Computed values

According to DFT-r2SCAN, Sb in place of Si at the B20 CoSi(001) ∥ O-terminated α-quartz SiO₂(0001) coincidence interface (most stable site, one solute atom per 1.54 nm², matched at 8:7 surface cells, rotated by 0°, SiO2 strained by 2.9% and 1.8%) (remark: an idealized interface, with no sites tried inside the SiO2; the partner has distorted; the host has moments that may be an artifact; the interface was relaxed in a higher electronic state) has a shortest Sb-Co distance from the solute of 2.49 Å, a shortest Sb-Si distance from the solute of 2.82 Å, a shortest Sb-O distance from the solute of 2.99 Å, a Bader charge of the Sb solute of 0.25 e, a Hirshfeld magnetic moment of the Sb solute of 0.04 μB and a Voronoi volume of the Sb solute of 19.9 Å³.